At the PET-MAD-S 1.6 (machine-learned potential) level, Ag2K6IBr3 (C2) (remark: without LO-TO splitting) shows a highest Γ-point phonon frequency of 129 cm⁻¹.
At the r2SCAN level, BiInLu2O6 (R3) shows an electron band mass of 0.89 m₀.
At the LDA level, Co3Fe2Mn (P4/mmm) shows a density of states within about 0.2 eV of the Fermi energy of 0.836 states/eV per atom, a spin polarization near E_F of -0.65 % and a maximum local spin moment of 2.874 μ_B.
According to SCAN, Ti4TaC5 (I4/m) has a density of states within about 0.2 eV of the Fermi energy of 0.202 states/eV per atom.